Simulation summary

## orthorhombic Ti3AlO (space group #63)
r2SCAN results
shear modulus: 88 GPa
Young's modulus: 222 GPa

## brannerite-type magnesium metavanadate
r2SCAN results
depth of the self-trapped electron's level: 1.15 eV
electron self-trapping energy: 0.42 eV
self-trapping energy of an electron on a metal or metalloid: 0.42 eV

## Ca3CuZr4(AsO4)8 (space group Fmm2)
B3LYP results
density: 4.64 g/cm³
energy above competing phases: 56 meV/atom

## orthorhombic YNiSn (space group #62)
r2SCAN results
shear modulus: 47 GPa
Young's modulus: 122 GPa